Calculated properties

Tl3VS4 in I-43m
functional: r2SCAN+rVV10
pressure coefficient of the mean refractive index: 64.35 10⁻³ per GPa
highest photoelastic stress coefficient: 39.44 per TPa
maximum acousto-optical figure of merit n⁶p²/(ρv³) for longitudinal sound waves: 246.7 10⁻¹⁵ s³/kg
maximum Brillouin figure of merit n⁷p²/(ρv): 3498.3 10⁻⁹ m² s/kg

monoclinic CsBaScBr6 (cesium barium scandium bromide) in P21, no. 4
functional: r2SCAN+rVV10
pressure coefficient of the mean refractive index: 70.37 10⁻³ per GPa
highest photoelastic stress coefficient: 18.76 per TPa
maximum acousto-optical figure of merit n⁶p²/(ρv³) for longitudinal sound waves: 102 10⁻¹⁵ s³/kg
maximum Brillouin figure of merit n⁷p²/(ρv): 618.8 10⁻⁹ m² s/kg

triclinic BaZnAlI7 (barium zinc aluminum iodide) in P1, no. 1
functional: r2SCAN+rVV10
pressure coefficient of the mean refractive index: 93.82 10⁻³ per GPa
maximum Brillouin figure of merit n⁷p²/(ρv): 1089.4 10⁻⁹ m² s/kg

rhombohedral RbICl2 (rubidium dichloroiodide) in R-3m, no. 166
functional: r2SCAN+rVV10
pressure coefficient of the mean refractive index: 44.25 10⁻³ per GPa
highest photoelastic stress coefficient: 24.9 per TPa
maximum acousto-optical figure of merit n⁶p²/(ρv³) for longitudinal sound waves: 67.16 10⁻¹⁵ s³/kg
maximum Brillouin figure of merit n⁷p²/(ρv): 962.3 10⁻⁹ m² s/kg

orthorhombic SrZnSnSe4 (strontium zinc tin selenide) in I222, no. 23
functional: r2SCAN+rVV10
pressure coefficient of the mean refractive index: 37.54 10⁻³ per GPa
highest photoelastic stress coefficient: 22.38 per TPa
maximum acousto-optical figure of merit n⁶p²/(ρv³) for longitudinal sound waves: 59.79 10⁻¹⁵ s³/kg
maximum Brillouin figure of merit n⁷p²/(ρv): 1626 10⁻⁹ m² s/kg

Cs7RbTe2S10 in P1
functional: r2SCAN+rVV10
pressure coefficient of the mean refractive index: 78.54 10⁻³ per GPa
highest photoelastic stress coefficient: 73.8 per TPa
maximum acousto-optical figure of merit n⁶p²/(ρv³) for longitudinal sound waves: 240.57 10⁻¹⁵ s³/kg
maximum Brillouin figure of merit n⁷p²/(ρv): 2755.7 10⁻⁹ m² s/kg

orthorhombic BaCN2 (barium cyanamide) in Pnnm, no. 58
functional: r2SCAN+rVV10
pressure coefficient of the mean refractive index: 9.46 10⁻³ per GPa
highest photoelastic stress coefficient: 81.8 per TPa
maximum acousto-optical figure of merit n⁶p²/(ρv³) for longitudinal sound waves: 16.38 10⁻¹⁵ s³/kg
maximum Brillouin figure of merit n⁷p²/(ρv): 525.3 10⁻⁹ m² s/kg

tetragonal KAgI2 (potassium diiodoargentate) in I4/mcm, no. 140
functional: r2SCAN+rVV10
pressure coefficient of the mean refractive index: 40.00 10⁻³ per GPa
highest photoelastic stress coefficient: 15.57 per TPa
maximum acousto-optical figure of merit n⁶p²/(ρv³) for longitudinal sound waves: 41.6 10⁻¹⁵ s³/kg
maximum Brillouin figure of merit n⁷p²/(ρv): 530.4 10⁻⁹ m² s/kg

NiAs-type BaO in P63/mmc
functional: r2SCAN+rVV10
pressure coefficient of the mean refractive index: 5.26 10⁻³ per GPa
highest photoelastic stress coefficient: 14.8 per TPa
maximum acousto-optical figure of merit n⁶p²/(ρv³) for longitudinal sound waves: 3.03 10⁻¹⁵ s³/kg
maximum Brillouin figure of merit n⁷p²/(ρv): 117 10⁻⁹ m² s/kg

monoclinic PbTeO3 (lead tellurite) in P21/m, no. 11
functional: r2SCAN+rVV10
pressure coefficient of the mean refractive index: 33.94 10⁻³ per GPa
highest photoelastic stress coefficient: 57.7 per TPa
maximum acousto-optical figure of merit n⁶p²/(ρv³) for longitudinal sound waves: 175.97 10⁻¹⁵ s³/kg
maximum Brillouin figure of merit n⁷p²/(ρv): 1282.3 10⁻⁹ m² s/kg

trigonal Rb2HfBr6 (rubidium hafnium bromide) in P-3m1, no. 164
functional: r2SCAN+rVV10
pressure coefficient of the mean refractive index: 49.72 10⁻³ per GPa
maximum acousto-optical figure of merit n⁶p²/(ρv³) for longitudinal sound waves: 82.4 10⁻¹⁵ s³/kg
maximum Brillouin figure of merit n⁷p²/(ρv): 593.9 10⁻⁹ m² s/kg

o-phosphorus pentoxide
functional: r2SCAN+rVV10
pressure coefficient of the mean refractive index: 10.75 10⁻³ per GPa
highest photoelastic stress coefficient: 3.75 per TPa
maximum acousto-optical figure of merit n⁶p²/(ρv³) for longitudinal sound waves: 4.94 10⁻¹⁵ s³/kg
maximum Brillouin figure of merit n⁷p²/(ρv): 130 10⁻⁹ m² s/kg

monoclinic FrHBr2 in C2/m, no. 12
functional: DFT-PBEsol
pressure coefficient of the mean refractive index: 116.38 10⁻³ per GPa
highest photoelastic stress coefficient: 81.55 per TPa
maximum acousto-optical figure of merit n⁶p²/(ρv³) for longitudinal sound waves: 340.58 10⁻¹⁵ s³/kg

Sr2NH in R-3m
functional: r2SCAN+rVV10
pressure coefficient of the mean refractive index: 15.55 10⁻³ per GPa
highest photoelastic stress coefficient: 13 per TPa
maximum acousto-optical figure of merit n⁶p²/(ρv³) for longitudinal sound waves: 22.76 10⁻¹⁵ s³/kg
maximum Brillouin figure of merit n⁷p²/(ρv): 718 10⁻⁹ m² s/kg

monoclinic Tl3ScCl6 (thallium scandium chloride) in P21/c, no. 14
functional: DFT-r2SCAN
pressure coefficient of the mean refractive index: 55.73 10⁻³ per GPa
highest photoelastic stress coefficient: 38.04 per TPa
maximum acousto-optical figure of merit n⁶p²/(ρv³) for longitudinal sound waves: 124.53 10⁻¹⁵ s³/kg
maximum Brillouin figure of merit n⁷p²/(ρv): 924.8 10⁻⁹ m² s/kg

Cs2NaYH6 in Fm-3m
functional: r2SCAN+rVV10
pressure coefficient of the mean refractive index: 28.37 10⁻³ per GPa
highest photoelastic stress coefficient: 10.2 per TPa
maximum acousto-optical figure of merit n⁶p²/(ρv³) for longitudinal sound waves: 14.64 10⁻¹⁵ s³/kg
maximum Brillouin figure of merit n⁷p²/(ρv): 267.9 10⁻⁹ m² s/kg

rhombohedral CsCl3 (cesium chloride) in R-3m, no. 166
functional: DFT-r2SCAN
pressure coefficient of the mean refractive index: 58.74 10⁻³ per GPa
maximum acousto-optical figure of merit n⁶p²/(ρv³) for longitudinal sound waves: 143.34 10⁻¹⁵ s³/kg
maximum Brillouin figure of merit n⁷p²/(ρv): 1276.5 10⁻⁹ m² s/kg

Au3ScCl6 in R-3
functional: r2SCAN+rVV10
pressure coefficient of the mean refractive index: 65.43 10⁻³ per GPa
highest photoelastic stress coefficient: 53.7 per TPa
maximum acousto-optical figure of merit n⁶p²/(ρv³) for longitudinal sound waves: 253.85 10⁻¹⁵ s³/kg
maximum Brillouin figure of merit n⁷p²/(ρv): 1231.2 10⁻⁹ m² s/kg

orthorhombic Ca2SnS4 (calcium tin sulfide) in Cmmm, no. 65
functional: r2SCAN+rVV10
pressure coefficient of the mean refractive index: 13.10 10⁻³ per GPa
highest photoelastic stress coefficient: 6.8 per TPa
maximum acousto-optical figure of merit n⁶p²/(ρv³) for longitudinal sound waves: 9.50 10⁻¹⁵ s³/kg

TeO2 in P3121
functional: r2SCAN+rVV10
pressure coefficient of the mean refractive index: 21.79 10⁻³ per GPa
highest photoelastic stress coefficient: 6.19 per TPa
maximum acousto-optical figure of merit n⁶p²/(ρv³) for longitudinal sound waves: 24.7 10⁻¹⁵ s³/kg
maximum Brillouin figure of merit n⁷p²/(ρv): 431.9 10⁻⁹ m² s/kg

monoclinic Sb3AsO6 in P21, no. 4
functional: r2SCAN+rVV10
pressure coefficient of the mean refractive index: 49.44 10⁻³ per GPa
highest photoelastic stress coefficient: 15.81 per TPa
maximum acousto-optical figure of merit n⁶p²/(ρv³) for longitudinal sound waves: 104.8 10⁻¹⁵ s³/kg
maximum Brillouin figure of merit n⁷p²/(ρv): 1430.4 10⁻⁹ m² s/kg

hexagonal SrZnOS (strontium zinc oxysulfide) in P63mc, no. 186
functional: r2SCAN+rVV10
pressure coefficient of the mean refractive index: 2.15 10⁻³ per GPa
highest photoelastic stress coefficient: 9.58 per TPa
maximum acousto-optical figure of merit n⁶p²/(ρv³) for longitudinal sound waves: 1.40 10⁻¹⁵ s³/kg
maximum Brillouin figure of merit n⁷p²/(ρv): 93.0 10⁻⁹ m² s/kg

trigonal K2PbMgI6 (potassium lead magnesium iodide) in P312, no. 149
functional: r2SCAN+rVV10
pressure coefficient of the mean refractive index: 78.26 10⁻³ per GPa
highest photoelastic stress coefficient: 40.73 per TPa
maximum acousto-optical figure of merit n⁶p²/(ρv³) for longitudinal sound waves: 292.5 10⁻¹⁵ s³/kg
maximum Brillouin figure of merit n⁷p²/(ρv): 668.6 10⁻⁹ m² s/kg

monoclinic TlBaScBr6 (thallium barium scandium bromide) in P21, no. 4
functional: r2SCAN+rVV10
pressure coefficient of the mean refractive index: 56.55 10⁻³ per GPa
highest photoelastic stress coefficient: 18.32 per TPa
maximum acousto-optical figure of merit n⁶p²/(ρv³) for longitudinal sound waves: 126.6 10⁻¹⁵ s³/kg
maximum Brillouin figure of merit n⁷p²/(ρv): 851.9 10⁻⁹ m² s/kg

Cd2PCl in I-42d
functional: r2SCAN+rVV10
pressure coefficient of the mean refractive index: 9.42 10⁻³ per GPa
maximum acousto-optical figure of merit n⁶p²/(ρv³) for longitudinal sound waves: 10.92 10⁻¹⁵ s³/kg
maximum Brillouin figure of merit n⁷p²/(ρv): 254 10⁻⁹ m² s/kg

rhombohedral Ca4BN3H2 in R-3m, no. 166
functional: DFT-r2SCAN
pressure coefficient of the mean refractive index: 7.75 10⁻³ per GPa
highest photoelastic stress coefficient: 9 per TPa
maximum acousto-optical figure of merit n⁶p²/(ρv³) for longitudinal sound waves: 3.53 10⁻¹⁵ s³/kg
maximum Brillouin figure of merit n⁷p²/(ρv): 272.6 10⁻⁹ m² s/kg

rhombohedral cesium germanium chloride
functional: r2SCAN+rVV10
pressure coefficient of the mean refractive index: 138.62 10⁻³ per GPa
highest photoelastic stress coefficient: 70 per TPa
maximum acousto-optical figure of merit n⁶p²/(ρv³) for longitudinal sound waves: 391.83 10⁻¹⁵ s³/kg
maximum Brillouin figure of merit n⁷p²/(ρv): 6002.3 10⁻⁹ m² s/kg

cubic Ca3AsBr3 in Pm-3m, no. 221
functional: r2SCAN+rVV10
pressure coefficient of the mean refractive index: 14.95 10⁻³ per GPa
highest photoelastic stress coefficient: 15.79 per TPa
maximum acousto-optical figure of merit n⁶p²/(ρv³) for longitudinal sound waves: 10.54 10⁻¹⁵ s³/kg
maximum Brillouin figure of merit n⁷p²/(ρv): 466 10⁻⁹ m² s/kg

monoclinic CsH2PO4 (cesium dihydrogen phosphate) in P21, no. 4
functional: r2SCAN+rVV10
pressure coefficient of the mean refractive index: 18.90 10⁻³ per GPa
highest photoelastic stress coefficient: 7.5 per TPa
maximum acousto-optical figure of merit n⁶p²/(ρv³) for longitudinal sound waves: 12.18 10⁻¹⁵ s³/kg
maximum Brillouin figure of merit n⁷p²/(ρv): 163.9 10⁻⁹ m² s/kg

tetragonal BaLa2Se4 (barium lanthanum selenide) in I-42d, no. 122
functional: r2SCAN+rVV10
pressure coefficient of the mean refractive index: 15.72 10⁻³ per GPa
highest photoelastic stress coefficient: 13.21 per TPa
maximum acousto-optical figure of merit n⁶p²/(ρv³) for longitudinal sound waves: 22.45 10⁻¹⁵ s³/kg
maximum Brillouin figure of merit n⁷p²/(ρv): 544 10⁻⁹ m² s/kg

triclinic Na4WMo3O14 (sodium tungsten molybdenum oxide) in P1, no. 1
functional: r2SCAN+rVV10
pressure coefficient of the mean refractive index: 16.93 10⁻³ per GPa
highest photoelastic stress coefficient: 40.4 per TPa
maximum acousto-optical figure of merit n⁶p²/(ρv³) for longitudinal sound waves: 65.35 10⁻¹⁵ s³/kg
maximum Brillouin figure of merit n⁷p²/(ρv): 1403.1 10⁻⁹ m² s/kg

NaSnN in P63mc
functional: DFT-r2SCAN
pressure coefficient of the mean refractive index: -0.35 10⁻³ per GPa
highest photoelastic stress coefficient: 20.26 per TPa
maximum acousto-optical figure of merit n⁶p²/(ρv³) for longitudinal sound waves: 6.57 10⁻¹⁵ s³/kg
maximum Brillouin figure of merit n⁷p²/(ρv): 278 10⁻⁹ m² s/kg